DFT results

| crystal | case | method | remark | min E_seg vs. substitutional solute in bulk CuAl₂ (E_seg < 0: segregation favored) [eV] |
|---|---|---|---|---|
| Ag on a Cu site at the Σ5 (310)[001] symmetric tilt grain boundary of θ-phase CuAl₂ | one solute atom per 0.91 nm² | RPBE | not checked against measurements | -0.07 |